Calculated properties

Task: estimate the PBE+SOC result for the B20 AuBe (001) surface (4.7 Å thick).
Answer: work function Φ 4.82 eV